## SrAuSi3 [I4mm]
r2SCAN, corrected for spin-orbit coupling results
enthalpy of formation: -0.40 eV per atom